Calculated properties

ordered ZnSe₀.₂₅S₀.₇₅ [P-43m, no. 215], substitutional Hf impurity at the Zn site, chemically ordered alloy; r²SCAN with HSE06 band edges; highest stable charge state 2 e; minimum stable charge state 0.00 e
amorphous oxide of Ga and Zn in the atomic ratio 1:2, O atom (bonded to 4 Zn; 2.90 Å from the defect) at an O vacancy holding two H (charge 0; as two H on metals; the missing O was bonded to 1 Ga and 3 Zn; nearest metals Zn at 2.0 Å, Ga at 2.2 Å, Zn at 2.3 Å, Zn at 2.3 Å and Ga at 3.3 Å); HSE06 on r²SCAN geometries (remark: such values missed their lab check; a learned potential made the glass); C_Q(¹⁷O) 2.64 MHz
aqueous cleavage of the Si-O bond of Si(CH₂OH)(OH)₂-OSiH₃ (a cluster model of a low-k film or a silane's monolayer) by acid hydrolysis with H₃O⁺, 1 M etchant, 3 more waters treated explicitly, associative channel; ωB97M-V/C-PCM//B3LYP-D4 (remark: this method missed its lab check; probably too high, as the hydronium must stay beside the bond); Gibbs free energy of activation ΔG‡ at 25 °C for the greatest climb from the reactants or any previously reached minimum 75.3 kJ/mol; log10 of the per-bond transition state theory rate in s⁻¹ at 25 °C in 1 M etchant -0.4
MgZnO₂ (Pmc21) with Zr replacing 6.25% of the Mg atoms, i.e. 1.3×10²¹ Zr atoms per cm³, ordered alloy supercell, periodic charge-neutral doping, pristine r2SCAN lattice constants, SOC not included; LAK on r²SCAN geometries (remark: not checked against measurements); mean energy of the second-lowest Zr d level in the conduction band relative to the VBM 5.94 eV; bottom of the second-lowest zirconium d level in the conduction band above the valence band edge 5.61 eV; upper edge of the second-lowest zirconium d level in the conduction band above the valence-band maximum 6.63 eV; filling of the second-lowest zirconium d level in the conduction band 0.0 %; Zr character of the second-lowest Zr d resonance in the conduction band 43 %